Ta₃W₃Ti₂ in Immm (at 4 gigapascals) was studied in DFT (PBEsol), where its DOS within ~0.2 eV of EF equals 1.064 states/eV per atom.